[r2SCAN with semicore states] amorphous In-Ga-Zn oxide (In:Ga:Zn = 1:4:1), O atom (bonded to 1 In and 2 Ga at 1.84 to 2.15 Å), defect-free, quenched sample 8 (remark: such values missed their lab check; a learned potential made the glass): ¹⁷O QCC (C_Q) = 6.37 MHz
[LAK on r2SCAN geometries] a-InGaZnO (In:Ga:Zn = 3:2:1), O atom (bonded to 2 Ga and 1 Zn; 2.56 Å from the defect) at interstitial H (charge -1; as a hydroxyl; nearest metals Zn at 2.4 Å, Ga at 2.4 Å, Ga at 2.5 Å, Ga at 2.7 Å and In at 2.9 Å) (remark: such values missed their lab check; a learned potential made the glass; metals trap two of the electrons, and in HSE06 such forms are almost never as stable as charge +1; includes a lasting rearrangement of the glass): ¹⁷O QCC (C_Q) = 5.45 MHz
[r2SCAN meta-GGA] amorphous In-Zn-O with In:Zn = 5:1, O atom (bonded to 3 In; to 2 In and 1 Zn without the defect; 3.13 Å from the defect) at interstitial H (charge -1; as H on metal; nearest metals Zn at 1.7 Å, In at 2.2 Å, In at 2.4 Å, Zn at 3.1 Å and In at 3.1 Å) (remark: such values missed their lab check; a learned potential made the glass; usually not the lowest form at this charge; includes a lasting rearrangement of the glass): ¹⁷O QCC (C_Q) = 3.65 MHz, EFG tensor asymmetry = 0.42
[r2SCAN with semicore states] amorphous In-Ga-O with In:Ga = 2:1, O atom (bonded to 3 In and 1 Ga at 2.00 to 2.18 Å), quenched, defect-free, sample ID 7 (remark: such values missed their lab check; a learned potential made the glass): ¹⁷O QCC (C_Q) = -1.05 MHz
[HSE06 on r2SCAN geometries] a-InGaZnO (In:Ga:Zn = 1:2:1), O atom (bonded to 2 Ga and 1 Zn; 2.90 Å from the defect) at an O vacancy holding one H (charge -1; as H on metal; the missing O was bonded to 1 In, 1 Ga and 1 Zn; nearest metals Zn at 1.7 Å, Ga at 1.9 Å, In at 2.6 Å, Ga at 3.0 Å and Ga at 3.4 Å) (remark: such values missed their lab check; a learned potential made the glass; it may ionize in a larger cell; metals trap two of the electrons, and in HSE06 such forms are almost never as stable as charge +1): ¹⁷O QCC (C_Q) = 5.60 MHz
[LAK on r2SCAN geometries] amorphous InGaZnO4 (cooled at 270 K/ps), O atom (neighbours Ga at 1.92 Å (which has 4 O), Zn at 2.16 Å (4 O), In at 2.16 Å (6 O), In at 2.23 Å (5 O); 1.53 Å from the defect) at an O vacancy (charge +2; the missing O was bonded to 1 In and 2 Ga; nearest metals Ga at 2.0 Å, In at 2.1 Å, In at 2.8 Å, Ga at 3.0 Å and Ga at 3.1 Å) (remark: such values missed their lab check; a learned potential made the glass): ¹⁷O QCC (C_Q) = 1.66 MHz, EFG tensor asymmetry = 0.14
[r2SCAN with semicore states] amorphous In-Ga-Zn oxide (In:Ga:Zn = 5:1:3), O atom (bonded to 1 In, 1 Ga and 1 Zn at 1.88 to 2.14 Å), defect-free, quenched sample 5 (remark: such values missed their lab check; a learned potential made the glass): ¹⁷O QCC (C_Q) = 3.52 MHz
[LAK on r2SCAN geometries] a-InGaZnO (In:Ga:Zn = 5:1:6), O atom (bonded to 3 In and 1 Zn at 2.04 to 2.36 Å), quenched, defect-free, sample ID 7 (remark: such values missed their lab check; a learned potential made the glass; the sign means little, as η is near 1): ¹⁷O QCC (C_Q) = 2.31 MHz
[LAK on r2SCAN geometries] amorphous Ga-Zn-O with Ga:Zn = 1:1, O atom (bonded to 1 Ga and 2 Zn; 3.33 Å from the defect) at an O vacancy holding one H (charge -1; as H on metal; the missing O was bonded to 2 Ga and 1 Zn; nearest metals Ga at 1.4 Å, Ga at 2.0 Å, Zn at 2.0 Å, Ga at 3.3 Å and Ga at 3.5 Å) (remark: such values missed their lab check; a learned potential made the glass; metals trap two of the electrons; includes a lasting rearrangement of the glass): ¹⁷O QCC (C_Q) = 4.93 MHz
[LAK on r2SCAN geometries] amorphous Ga-Zn oxide (Ga:Zn = 1:5), O atom (bonded to 1 Ga and 3 Zn; 3.15 Å from the defect) at interstitial H (charge +1; as a hydroxyl; nearest metals Zn at 2.3 Å, Zn at 2.4 Å, Zn at 2.4 Å, Ga at 2.6 Å and Zn at 3.1 Å) (remark: such values missed their lab check; a learned potential made the glass; includes a lasting rearrangement of the glass): ¹⁷O QCC (C_Q) = 3.45 MHz
[LAK on r2SCAN geometries] amorphous In-Zn-O with In:Zn = 2:1, O atom (bonded to 3 In and 1 Zn at 2.07 to 2.37 Å), quenched, defect-free, sample ID 8 (remark: such values missed their lab check; a learned potential made the glass): ¹⁷O QCC (C_Q) = -2.43 MHz
[r2SCAN meta-GGA] a-Ga2O3, O atom (bonded to 4 Ga; to 3 Ga without the defect; 3.01 Å from the defect) at interstitial H (charge +1; as a hydroxyl; nearest metals Ga at 2.4 Å, Ga at 2.5 Å, Ga at 2.8 Å, Ga at 3.0 Å and Ga at 3.1 Å) (remark: such values missed their lab check; a learned potential made the glass; includes a lasting rearrangement of the glass): ¹⁷O QCC (C_Q) = -4.28 MHz, EFG tensor asymmetry = 0.49